crystal & symmetry & functional & remark & energy of mixing from Rb5CuSb2 and Rb5CuBi2 in the R-3m structure [meV/atom] \\
\hline
Rb5CuBiSb (rubidium copper bismuth antimonide) & R3m & rSCAN & doubtful: it includes the strain energy of another functional's geometry & 0.574 \\